NaOH·H₂O (Pbca) by r2SCAN+rVV10 -> modulus of elasticity in shear 14 GPa, modulus of elasticity 37 GPa
PdAg₂Cl₄ (P4/ncc) by r²SCAN -> calculated density 4.68 g/cm^3, energy relative to competing phases 10 meV atom⁻¹, cohesive energy per atom 2.79 eV atom⁻¹